First-principles data

(110) orthorhombic TiSnS4 surface (No. 74), 7.5-Å-thick slab; DFT-r2SCAN; ionisation energy: 6.31 eV
(11-20) rhombohedral CdHgSeTe surface (No. 160), 8.9-Å-thick slab; DFT-PBEsol; ionisation energy: 5.27 eV
SnGeO4 (P21/c), (001) surface, 7.4 Å film; RPBE; ionisation energy: 7.08 eV
(100) ferroelectric orthorhombic hafnia surface, 7.8-Å-thick slab; DFT-PBEsol; ionisation energy: 7.24 eV
Ca2Bi (I4/mmm), (001) surface, 8.5 Å film; DFT-PBE; ionisation energy: 2.94 eV
(11-20) trigonal MgCd2Te3 surface (No. 156), 9.3-Å-thick slab; DFT (LDA); ionisation energy: 5.69 eV
(11-20) rhombohedral In5P3As2 surface (No. 160), 6.3-Å-thick slab; DFT-PBEsol; ionisation energy: 5.09 eV
4H-tin diselenide (No. 186), 2D sheet, 2L; DFT (LDA); ionisation energy: 6.18 eV